{"formula": "MFM capacitor of tetragonal (P4mm) KNbO3 (001) with its Ru-terminated RuAl(001) top and bottom electrodes shorted", "case": "film of 16 cation layers, bottom termination NbO2, top termination KO, CsCl-structure RuAl electrodes matched to the film lattice, ideal abrupt interfaces, single-domain, P directed away from the bottom interface, planes numbered from the bottom interface", "xc": "r2SCAN+rVV10", "remark": "not checked against measurements; the electrode is strained by up to 5.8%", "Fermi-level density of states of cation layer 1 [per eV per cation]": 0.11, "Fermi-level density of states of cation layer 2 [per eV per cation]": 0.0053, "Fermi-level density of states of cation layer 3 [per eV per cation]": 0.0075, "Fermi-level density of states of cation layer 4 [per eV per cation]": 0.00014, "Fermi-level density of states of cation layer 5 [per eV per cation]": 0.00094, "Fermi-level density of states of cation layer 6 [per eV per cation]": 1.6e-05}
{"formula": "shorted capacitor of wurtzite Al0.67Sc0.33N (0001) on Pt(111) and under W(110)", "case": "8 cation planes thick, ordered alloy with zigzag chains of the rarer cation, fcc Pt and bcc W strained to fit the film, abrupt single-domain model, polarized away from the top interface, planes counted from the interface that the polarization points away from", "xc": "r2SCAN+rVV10", "remark": "not checked against measurements; an electrode reconstructed", "Fermi-level density of states of cation layer 1 [per eV per cation]": 0.048, "Fermi-level density of states of cation layer 2 [per eV per cation]": 0.0041, "Fermi-level density of states of cation layer 3 [per eV per cation]": 0.00052, "Fermi-level density of states of cation layer 4 [per eV per cation]": 7.2e-05, "Fermi-level density of states of cation layer 5 [per eV per cation]": 0.00025, "Fermi-level density of states of cation layer 6 [per eV per cation]": 0.00051}
{"formula": "polar Pca2_1 ZrO2(001) slab between the Ti faces of two TiN(111) electrodes shorted together", "case": "8 cation planes thick, rock-salt TiN strained to fit the film, abrupt single-domain model, polarization counted from cubic fluorite, polarized from bottom to top, with one O moved from the film's outermost layer into the electrode at the bottom interface, one per 80 Å², neutral cell, planes counted from the interface that the polarization points away from", "xc": "r2SCAN+rVV10", "remark": "not checked against measurements; an electrode reconstructed; the defect may be spread over several sites", "Fermi-level density of states of cation layer 1 [per eV per cation]": 0.15, "Fermi-level density of states of cation layer 2 [per eV per cation]": 0.026, "Fermi-level density of states of cation layer 3 [per eV per cation]": 0.0037, "Fermi-level density of states of cation layer 4 [per eV per cation]": 0.0010, "Fermi-level density of states of cation layer 5 [per eV per cation]": 0.0035, "Fermi-level density of states of cation layer 6 [per eV per cation]": 0.038}
{"formula": "a shorted capacitor of polar (Pca21) Hf0.5Zr0.5O2 (001) between RuAl(110) electrodes", "case": "8 cation planes thick, ordered alloy, CsCl-type RuAl strained to fit the film, abrupt single-domain model, polarization counted from cubic fluorite, with 1/2 O added and 1/2 H added for each outermost cation at its top interface, polarized toward the top interface, planes counted from the interface that the polarization points away from", "xc": "r2SCAN+rVV10", "remark": "not checked against measurements", "Fermi-level density of states of cation layer 1 [per eV per cation]": 0.063, "Fermi-level density of states of cation layer 2 [per eV per cation]": 0.0033, "Fermi-level density of states of cation layer 3 [per eV per cation]": 0.00025, "Fermi-level density of states of cation layer 4 [per eV per cation]": 1.7e-05, "Fermi-level density of states of cation layer 5 [per eV per cation]": 2.1e-05, "Fermi-level density of states of cation layer 6 [per eV per cation]": 0.00027}
{"formula": "wurtzite Al0.67Sc0.33N(0001) film sandwiched between two Mo(110) electrodes under short-circuit boundary conditions", "case": "8 cation planes thick, ordered alloy with zigzag chains of the rarer cation, bcc Mo strained to fit the film, abrupt single-domain model, with Hf in place of all the outermost cations at its top interface, polarized toward the top interface, planes counted from the interface that the polarization points away from", "xc": "r2SCAN+rVV10", "remark": "not checked against measurements", "Fermi-level density of states of cation layer 1 [per eV per cation]": 0.041, "Fermi-level density of states of cation layer 2 [per eV per cation]": 0.0049, "Fermi-level density of states of cation layer 3 [per eV per cation]": 0.00063, "Fermi-level density of states of cation layer 4 [per eV per cation]": 0.00011, "Fermi-level density of states of cation layer 5 [per eV per cation]": 0.00020, "Fermi-level density of states of cation layer 6 [per eV per cation]": 0.0014}
{"formula": "orthorhombic (Pca2_1) Hf0.5Zr0.5O2(001) ferroelectric capacitor with V(110) electrodes at zero bias", "case": "8 cation planes thick, ordered alloy, bcc V strained to fit the film, abrupt single-domain model, polarization counted from cubic fluorite, polarized from bottom to top, with one O moved from the film's outermost layer into the electrode at the top interface, one per 79 Å², neutral cell, planes counted from the interface that the polarization points away from", "xc": "r2SCAN+rVV10", "remark": "not checked against measurements", "Fermi-level density of states of cation layer 1 [per eV per cation]": 0.15, "Fermi-level density of states of cation layer 2 [per eV per cation]": 0.011, "Fermi-level density of states of cation layer 3 [per eV per cation]": 0.00090, "Fermi-level density of states of cation layer 4 [per eV per cation]": 0.00015, "Fermi-level density of states of cation layer 5 [per eV per cation]": 0.00047, "Fermi-level density of states of cation layer 6 [per eV per cation]": 0.0050}